When the Sc3PtIn2(11-20) surface (P-3m1) is calculated with r2SCAN, the surface energy σ is 0.9 J/m2.
When IrV2O6 (P4_2/mnm) is calculated with r2SCAN, the magnetic moment per atom is 0.1 μ_B/atom.
We ran r2SCAN on the Sc3ZrP4(101) surface (C2/m) and found that its work function Φ is 3.9 eV.
We ran PBEsol on the PdPt3Hg4(100) surface (P4/mmm) and found that its surface energy σ is 1.1 J/m2.